monoclinic Lu2Bi2In2S9 (No. 11) by r2SCAN+rVV10 → density 5.92 g/cm³, energy above competing phases 20 meV/atom, cohesive energy 4.32 eV/atom
rhombohedral In6MoO12 (No. 148) by r²SCAN → volume 12.3 Å³ per atom
orthorhombic Zn2(NH2)F3 (No. 63) by HSE06 → calculated least direct gap 5.12 eV, density 3.19 g/cm³
hexagonal Mg3BiN (No. 194) by r²SCAN → bulk modulus 70 GPa
rhombohedral perovskite BaCeO3, element: O, temperature: 1200, vacancies: 2 by PET-OMat corrected by r2SCAN+U, by classical dynamics → log10 of O's tracer diffusion coefficient (or its upper limit) at 1200 K with 2% of its sites empty, in dynamics under a potential corrected by DFT -6.27 cm²/s, log ionic conductivity of O (or its upper limit) at 1200 K with 2% of its sites empty -0.83 log₁₀ of S/cm, activation energy of O's diffusion with 2% of its sites empty, in dynamics under a potential corrected by DFT 0.42 eV
monoclinic PbSnP2S6 (No. 4) by HSE06 → calculated least direct gap 2.63 eV, calculated band gap with spin-orbit coupling 2.34 eV
hexagonal MnPtAl (No. 194) by r²SCAN → density 10.30 g/cm³, energy above competing phases -14 meV/atom, cohesive energy 5.00 eV/atom, states at Fermi level 0.31 per eV per atom
monoclinic TiGe3O8 (No. 5) by HSE06 → calculated band gap 5.91 eV
MgAl2N2 (R-3m) by r²SCAN → bulk modulus 155 GPa
NaGdSi2N4 (Pca21) by HSE06 (remark: the magnetic order is undecided) → net moment 0.88 μB per atom
PtSi2 (Fm-3m), (111) surface, slab: large by BEEF-vdW, on RPBE's structures → adsorption energy of H by BEEF-vdW -0.26 eV, adsorption energy of CO by BEEF-vdW -0.21 eV, adsorption energy of H less that of CO by BEEF-vdW -0.05 eV
cubic Hg2Sb2O7(211) surface (No. 227) by r²SCAN → ionization potential 6.82 eV